Simulation summary

- LaAuIn5 in P4/mmm: SevenNet-0 (machine-learned potential) elastic constant C44 8.44 GPa, Poisson's ratio (Hill average) 0.413, longitudinal speed of sound in a polycrystal 2.705 km/s, transverse speed of sound in a polycrystal 1.041 km/s, elastic Debye temperature 118.5 K